Crystal & Space group & System & Functional & Remark & Result \\
\hline
Bi2OSe2 & #129 & electrons & HSE06 + spin-orbit coupling & - & Seebeck coefficient at 600 K and a carrier concentration of 1e+18 cm⁻³ -350 μV K⁻¹; Seebeck coefficient at 600 K and a carrier concentration of 1e+19 cm⁻³ -306 μV K⁻¹; Seebeck coefficient at 600 K and a carrier concentration of 1e+20 cm⁻³ -120 μV K⁻¹; Seebeck coefficient at 600 K and a carrier concentration of 1e+21 cm⁻³ -47 μV K⁻¹ \\
Ag2SnGeS4 & Pmn21 & holes & HSE06 + spin-orbit coupling & - & Seebeck coefficient at 600 K and a carrier concentration of 1e+18 cm⁻³ 662 μV K⁻¹; Seebeck coefficient at 600 K and a carrier concentration of 1e+19 cm⁻³ 464 μV K⁻¹; Seebeck coefficient at 600 K and a carrier concentration of 1e+20 cm⁻³ 267 μV K⁻¹; Seebeck coefficient at 600 K and a carrier concentration of 1e+21 cm⁻³ 88 μV K⁻¹ \\
Rb2P3 & Fmmm & electrons & r²SCAN + spin-orbit coupling & The undoped crystal's own electrons and holes change the coefficient by 10 μV/K or more up to 10¹⁸ per cm³ at 900 K, and the second set's often at heavier doping and lower temperature too. Those values hang on the gap, and on giving electrons and holes the same relaxation time. r2SCAN usually makes a gap too narrow. HSE06 gives these bands a gap of 1.35 eV & Seebeck coefficient at 600 K and a carrier concentration of 1e+18 cm⁻³ -556 μV K⁻¹; Seebeck coefficient at 600 K and a carrier concentration of 1e+19 cm⁻³ -360 μV K⁻¹; Seebeck coefficient at 600 K and a carrier concentration of 1e+20 cm⁻³ -182 μV K⁻¹; Seebeck coefficient at 600 K and a carrier concentration of 1e+21 cm⁻³ -83 μV K⁻¹ \\
HfZrTiNi2Pd2As4 & Pm & holes & r²SCAN + spin-orbit coupling & The undoped crystal's own electrons and holes change the coefficient by 10 μV/K or more up to 10²⁰ per cm³ at 300 K, up to 10²¹ at 600 K and up to 10²¹ at 900 K, and the second set's often at heavier doping and lower temperature too. Those values, of which some even have their sign reversed, hang on the overlap, and on giving electrons and holes the same relaxation time. r2SCAN can close a real gap. HSE06 gives these bands no gap & Seebeck coefficient at 600 K and a carrier concentration of 1e+18 cm⁻³ -3 μV K⁻¹; Seebeck coefficient at 600 K and a carrier concentration of 1e+19 cm⁻³ -2 μV K⁻¹; Seebeck coefficient at 600 K and a carrier concentration of 1e+20 cm⁻³ 7 μV K⁻¹; Seebeck coefficient at 600 K and a carrier concentration of 1e+21 cm⁻³ 47 μV K⁻¹ \\
Tl3BSe3 & #11 & holes & HSE06 + spin-orbit coupling & - & Seebeck coefficient at 600 K and a carrier concentration of 1e+18 cm⁻³ 550 μV K⁻¹; Seebeck coefficient at 600 K and a carrier concentration of 1e+19 cm⁻³ 353 μV K⁻¹; Seebeck coefficient at 600 K and a carrier concentration of 1e+20 cm⁻³ 167 μV K⁻¹; Seebeck coefficient at 600 K and a carrier concentration of 1e+21 cm⁻³ 55 μV K⁻¹ \\
CaBiGaB2O7 & Cmm2 & holes & r²SCAN + spin-orbit coupling & - & Seebeck coefficient at 600 K and a carrier concentration of 1e+18 cm⁻³ 753 μV K⁻¹; Seebeck coefficient at 600 K and a carrier concentration of 1e+19 cm⁻³ 555 μV K⁻¹; Seebeck coefficient at 600 K and a carrier concentration of 1e+20 cm⁻³ 358 μV K⁻¹; Seebeck coefficient at 600 K and a carrier concentration of 1e+21 cm⁻³ 170 μV K⁻¹ \\
Rb3Cd2Cl7 & I4/mmm & electrons & r²SCAN + spin-orbit coupling & - & Seebeck coefficient at 600 K and a carrier concentration of 1e+18 cm⁻³ -506 μV K⁻¹; Seebeck coefficient at 600 K and a carrier concentration of 1e+19 cm⁻³ -309 μV K⁻¹; Seebeck coefficient at 600 K and a carrier concentration of 1e+20 cm⁻³ -125 μV K⁻¹ \\
Suzuki-type Li6MgBr8 & - & holes & HSE06 + spin-orbit coupling & - & Seebeck coefficient at 600 K and a carrier concentration of 1e+18 cm⁻³ 739 μV K⁻¹; Seebeck coefficient at 600 K and a carrier concentration of 1e+19 cm⁻³ 541 μV K⁻¹; Seebeck coefficient at 600 K and a carrier concentration of 1e+20 cm⁻³ 344 μV K⁻¹; Seebeck coefficient at 600 K and a carrier concentration of 1e+21 cm⁻³ 157 μV K⁻¹ \\
Ca6PtO8 & #225 & electrons & r²SCAN + spin-orbit coupling & - & Seebeck coefficient at 600 K and a carrier concentration of 1e+18 cm⁻³ -652 μV K⁻¹; Seebeck coefficient at 600 K and a carrier concentration of 1e+19 cm⁻³ -454 μV K⁻¹; Seebeck coefficient at 600 K and a carrier concentration of 1e+20 cm⁻³ -260 μV K⁻¹; Seebeck coefficient at 600 K and a carrier concentration of 1e+21 cm⁻³ -94 μV K⁻¹ \\
SnNbF7 & #11 & electrons & r²SCAN + spin-orbit coupling & The electrons are so heavy that they may hop rather than move in bands, which the calculation assumes & Seebeck coefficient at 600 K and a carrier concentration of 1e+18 cm⁻³ -830 μV K⁻¹; Seebeck coefficient at 600 K and a carrier concentration of 1e+19 cm⁻³ -631 μV K⁻¹; Seebeck coefficient at 600 K and a carrier concentration of 1e+20 cm⁻³ -433 μV K⁻¹; Seebeck coefficient at 600 K and a carrier concentration of 1e+21 cm⁻³ -236 μV K⁻¹ \\
Sr3CrN3 & P63/m & holes & r²SCAN + spin-orbit coupling & The undoped crystal's own electrons and holes change the coefficient by 10 μV/K or more up to 10²⁰ per cm³ at 300 K, up to 10²¹ at 600 K and up to 10²¹ at 900 K, and the second set's often at heavier doping and lower temperature too. Those values, of which some even have their sign reversed, hang on the overlap, and on giving electrons and holes the same relaxation time. r2SCAN can close a real gap. HSE06 gives these bands no gap & Seebeck coefficient at 600 K and a carrier concentration of 1e+18 cm⁻³ -7 μV K⁻¹; Seebeck coefficient at 600 K and a carrier concentration of 1e+19 cm⁻³ -7 μV K⁻¹; Seebeck coefficient at 600 K and a carrier concentration of 1e+20 cm⁻³ -7 μV K⁻¹; Seebeck coefficient at 600 K and a carrier concentration of 1e+21 cm⁻³ -9 μV K⁻¹ \\
akimotoite (MgSiO3) & #148 & holes & r²SCAN + spin-orbit coupling & - & Seebeck coefficient at 600 K and a carrier concentration of 1e+18 cm⁻³ 874 μV K⁻¹; Seebeck coefficient at 600 K and a carrier concentration of 1e+19 cm⁻³ 676 μV K⁻¹; Seebeck coefficient at 600 K and a carrier concentration of 1e+20 cm⁻³ 477 μV K⁻¹; Seebeck coefficient at 600 K and a carrier concentration of 1e+21 cm⁻³ 280 μV K⁻¹ \\
Ba5SeS4 & Immm & electrons & r²SCAN + spin-orbit coupling & - & Seebeck coefficient at 600 K and a carrier concentration of 1e+18 cm⁻³ -591 μV K⁻¹; Seebeck coefficient at 600 K and a carrier concentration of 1e+19 cm⁻³ -394 μV K⁻¹; Seebeck coefficient at 600 K and a carrier concentration of 1e+20 cm⁻³ -205 μV K⁻¹; Seebeck coefficient at 600 K and a carrier concentration of 1e+21 cm⁻³ -65 μV K⁻¹ \\
beta-tridymite SiO2 & #194 & holes & r²SCAN + spin-orbit coupling & - & Seebeck coefficient at 600 K and a carrier concentration of 1e+18 cm⁻³ 817 μV K⁻¹; Seebeck coefficient at 600 K and a carrier concentration of 1e+19 cm⁻³ 619 μV K⁻¹; Seebeck coefficient at 600 K and a carrier concentration of 1e+20 cm⁻³ 420 μV K⁻¹; Seebeck coefficient at 600 K and a carrier concentration of 1e+21 cm⁻³ 222 μV K⁻¹ \\
Zn2OSe & #122 & holes & r²SCAN + spin-orbit coupling & The undoped crystal's own electrons and holes change the coefficient by 10 μV/K or more up to 10¹⁸ per cm³ at 900 K, and the second set's often at heavier doping and lower temperature too. Those values hang on the gap, and on giving electrons and holes the same relaxation time. r2SCAN usually makes a gap too narrow. HSE06 gives these bands a gap of 1.80 eV & Seebeck coefficient at 600 K and a carrier concentration of 1e+18 cm⁻³ 746 μV K⁻¹; Seebeck coefficient at 600 K and a carrier concentration of 1e+19 cm⁻³ 548 μV K⁻¹; Seebeck coefficient at 600 K and a carrier concentration of 1e+20 cm⁻³ 352 μV K⁻¹; Seebeck coefficient at 600 K and a carrier concentration of 1e+21 cm⁻³ 168 μV K⁻¹ \\
SrIn2 & P63/mmc & holes & HSE06 + spin-orbit coupling & - & Seebeck coefficient at 600 K and a carrier concentration of 1e+18 cm⁻³ -40 μV K⁻¹; Seebeck coefficient at 600 K and a carrier concentration of 1e+19 cm⁻³ -39 μV K⁻¹; Seebeck coefficient at 600 K and a carrier concentration of 1e+20 cm⁻³ -31 μV K⁻¹; Seebeck coefficient at 600 K and a carrier concentration of 1e+21 cm⁻³ 29 μV K⁻¹ \\